Within LDA (charged gate), Br|Si3|H at −1.5% strain with 20×10¹² holes per cm² is found to have a Stark shift of the band gap of 30 meV. KBF4 (space group I41/a) was studied in r²SCAN, where its crystal density equals 2.61 g/cm^3, its formation energy ΔEcp relative to the most competing phases equals 11 meV atom⁻¹ and its energy of cohesion equals 5.00 eV atom⁻¹. In experiments on KBF4 (avogadrite, Pnma), the density is 2.5 g/cm³. Hydrogen at an interstitial site (H(i)) in orthorhombic Hf1 S5 Y2 (space group Pnma, no. 62) was studied in r2SCAN, against HSE06's band edges, where its ionization energy of the deepest defect level, measured from the nearer band edge equals 0.50 eV, its EC − ED equals 0.50 eV and its acceptor transition level relative to the valence band maximum equals 1.55 eV. Within r²SCAN, a neutral O vacancy in BaAcGaO4 (space group I4mm) is found to have a change in total supercell magnetisation on introducing a vacancy of 0.00 μ_B. the cubic NiSe2 (100) surface was studied in r2SCAN+rVV10, where its ionization potential (IP) equals 4.93 eV. Within r2SCAN+rVV10, the cubic Ga1 Tc2 W1 (331) surface (space group Fm-3m, no. 225) is found to have a surface energy γ of 3.21 J m-2. orthorhombic Al3 La1 Th1 (space group Cmcm, no. 63) was studied in r²SCAN (remark: the magnetic order is undecided), where its largest atomic magnetic moment equals 0.18 μ_B, its volume magnetization μ0M equals 0.05 T, its magnitude of the spin polarisation P at the Fermi energy equals 16 % and its E(lowest non-FM order) − E(FM) equals 1 meV per magnetic atom. CaRhGe (space group Pnma) was studied in r²SCAN, where its heat of formation equals -0.80 eV atom⁻¹. orthorhombic Na1 P4 Pd4 Rb1 (space group Amm2, no. 38) was studied in r²SCAN, where its crystal density equals 5.04 g/cm^3, its formation energy ΔEcp relative to the most competing phases equals 51 meV atom⁻¹, its energy of cohesion equals 3.71 eV atom⁻¹ and its electronic density of states at the Fermi level N(EF) equals 0.24 per eV per atom. ThCr2Si2-type BaNi2As2 was studied in r²SCAN, where its heat of formation equals -0.75 eV atom⁻¹. Within r²SCAN, monoclinic K2 Si1 Te3 (space group C2/m, no. 12) is found to have a total magnetic moment per atom of 0.00 μ_B/atom. trigonal Cs1 N1 O2 (space group P3121, no. 152) was studied in HSE06, where its calculated direct gap Eg^dir equals 4.17 eV.